When Mg4SSeTe2 (R3m, No. 160) is calculated with AM05, the electron effective mass is 0.21 mₑ.
We ran r²SCAN on BaCu2GeS3Se (P1) and found that its electron effective mass is 0.47 mₑ.